Simulation summary

compound, space group, functional, mean atomic volume [A^3/atom]
Sc-Ga-Al compound ScGaAl, "Pnma, #62", PET-MAD-S 1.6 (machine-learned potential), 17.9